DFT results

When the surface reaction MoOCl4_ads → MoOCl3_ads + Cl_ads on Mo(110) with 5.3 × 10¹⁴ cm⁻² of preadsorbed O (1.12 nm² cell) is calculated with harmonic transition-state theory on optB88-vdW//rev-vdW-DF2 (remark: the same calculation in rev-vdW-DF2 missed its lab check on clean surfaces' barriers; the layer rearranges into a higher form than its reference, and a lower one may exist), the log10 of the reaction probability per collision from the gas (300 °C, if the layer doesn't block it) is 0.0.